At the HSE06 level, Cu₂PbTe₃ (copper lead telluride) [Imm2, no. 44] (same cell size and shape as Cu₂SnTe₃) shows a computed energy gap of 0.0 eV.